Hf2Pd2Al in P4/mbm was studied in r2SCAN meta-GGA, where its avg. Bader vol. (Hf) equals 14.1 Å^3, its avg. Bader vol. (Pd) equals 22.7 Å^3 and its avg. Bader vol. (Al) equals 17.2 Å^3.

Within r2SCAN meta-GGA, La6CoNi2 in P2_1/c is found to have an avg. Bader vol. (La) of 30.3 Å^3, an avg. Bader vol. (Co) of 23.0 Å^3 and an avg. Bader vol. (Ni) of 27.6 Å^3.

Within r2SCAN+U, Rb2MoF7 in Pmn2_1 is found to have an avg. Bader vol. (Rb) of 25.7 Å^3, an avg. Bader vol. (Mo) of 9.0 Å^3 and an avg. Bader vol. (F) of 15.5 Å^3.

Within r2SCAN meta-GGA, Fr2NaAlH6 in Fm-3m is found to have an avg. Bader vol. (Fr) of 37.5 Å^3, an avg. Bader vol. (Na) of 11.0 Å^3, an avg. Bader vol. (Al) of 5.0 Å^3 and an avg. Bader vol. (H) of 12.8 Å^3.

C12H9BrClN3O3 in Cc was studied in r2SCAN+rVV10, where its avg. Bader vol. (C) equals 9.3 Å^3, its avg. Bader vol. (H) equals 5.9 Å^3, its avg. Bader vol. (O) equals 16.4 Å^3, its avg. Bader vol. (N) equals 10.9 Å^3, its avg. Bader vol. (Br) equals 32.3 Å^3 and its avg. Bader vol. (Cl) equals 30.1 Å^3.

Within r2SCAN+U, CuZrF6 in I4/mmm is found to have an avg. Bader vol. (Cu) of 8.7 Å^3, an avg. Bader vol. (Zr) of 9.9 Å^3 and an avg. Bader vol. (F) of 16.2 Å^3.

Within r2SCAN meta-GGA, Er2CuGe6 in Amm2 is found to have an avg. Bader vol. (Er) of 16.1 Å^3, an avg. Bader vol. (Cu) of 13.9 Å^3 and an avg. Bader vol. (Ge) of 20.8 Å^3.

Mn4Ta2O9 in Cc was studied in r2SCAN+U, where its avg. Bader vol. (Mn) equals 10.2 Å^3, its avg. Bader vol. (Ta) equals 9.2 Å^3 and its avg. Bader vol. (O) equals 12.9 Å^3.

Within r2SCAN meta-GGA, MnZn6 in Fm-3m is found to have an avg. Bader vol. (Mn) of 12.7 Å^3 and an avg. Bader vol. (Zn) of 15.4 Å^3.

BiVO3F in P21/c was studied in r2SCAN+U, where its avg. Bader vol. (Bi) equals 19.2 Å^3, its avg. Bader vol. (V) equals 7.2 Å^3, its avg. Bader vol. (O) equals 14.6 Å^3 and its avg. Bader vol. (F) equals 12.7 Å^3.

Ta14V in P4_2/mnm was studied in r2SCAN meta-GGA, where its avg. Bader vol. (Ta) equals 18.5 Å^3 and its avg. Bader vol. (V) equals 12.7 Å^3.

Within r2SCAN meta-GGA, Ca2RhSn8 in P4/mmm is found to have an avg. Bader vol. (Ca) of 14.3 Å^3, an avg. Bader vol. (Rh) of 20.8 Å^3 and an avg. Bader vol. (Sn) of 28.4 Å^3.

Within r2SCAN meta-GGA, Na2MgZrS4 in P2/m is found to have an avg. Bader vol. (Na) of 9.0 Å^3, an avg. Bader vol. (Mg) of 5.7 Å^3, an avg. Bader vol. (Zr) of 12.4 Å^3 and an avg. Bader vol. (S) of 31.2 Å^3.

YCu6O8Cl in Fm-3m was studied in r2SCAN meta-GGA, where its avg. Bader vol. (Y) equals 11.1 Å^3, its avg. Bader vol. (Cu) equals 10.5 Å^3, its avg. Bader vol. (Cl) equals 28.8 Å^3 and its avg. Bader vol. (O) equals 11.2 Å^3.

Cr2Pd6Pt in Fmmm was studied in r2SCAN meta-GGA, where its avg. Bader vol. (Cr) equals 10.4 Å^3, its avg. Bader vol. (Pd) equals 15.7 Å^3 and its avg. Bader vol. (Pt) equals 17.5 Å^3.

Within r2SCAN meta-GGA, ordered TiFeCoGa0.5Al0.5 in P-4m2 is found to have an avg. Bader vol. (Ti) of 8.9 Å^3, an avg. Bader vol. (Fe) of 14.6 Å^3, an avg. Bader vol. (Co) of 15.2 Å^3, an avg. Bader vol. (Ga) of 12.5 Å^3 and an avg. Bader vol. (Al) of 5.6 Å^3.

Within r2SCAN+rVV10, C18H17ClO2S in P-1 is found to have an avg. Bader vol. (C) of 9.9 Å^3, an avg. Bader vol. (H) of 6.6 Å^3, an avg. Bader vol. (O) of 15.7 Å^3, an avg. Bader vol. (S) of 15.5 Å^3 and an avg. Bader vol. (Cl) of 32.1 Å^3.

Within r2SCAN+rVV10, Bi in Cmmm is found to have an avg. Bader vol. (Bi) of 34.0 Å^3.

Rh2PdPt3 in P4/mmm was studied in r2SCAN meta-GGA, where its avg. Bader vol. (Rh) equals 13.4 Å^3, its avg. Bader vol. (Pd) equals 14.1 Å^3 and its avg. Bader vol. (Pt) equals 15.8 Å^3.

Within r2SCAN meta-GGA, CrAs2 in C2/m is found to have an avg. Bader vol. (Cr) of 10.5 Å^3 and an avg. Bader vol. (As) of 19.5 Å^3.

Within r2SCAN meta-GGA, Nb3Se5 in P1 is found to have an avg. Bader vol. (Nb) of 14.4 Å^3 and an avg. Bader vol. (Se) of 24.9 Å^3.

Within r2SCAN+rVV10, CsHg2AlS4 in I222 is found to have an avg. Bader vol. (Cs) of 35.7 Å^3, an avg. Bader vol. (Hg) of 26.1 Å^3, an avg. Bader vol. (Al) of 5.3 Å^3 and an avg. Bader vol. (S) of 31.8 Å^3.

YTaSi in I4/mmm was studied in r2SCAN meta-GGA, where its avg. Bader vol. (Y) equals 17.0 Å^3, its avg. Bader vol. (Ta) equals 18.1 Å^3 and its avg. Bader vol. (Si) equals 27.0 Å^3.

PtSn3S8 in R-3m was studied in r2SCAN+rVV10, where its avg. Bader vol. (Pt) equals 15.7 Å^3, its avg. Bader vol. (Sn) equals 14.4 Å^3 and its avg. Bader vol. (S) equals 26.3 Å^3.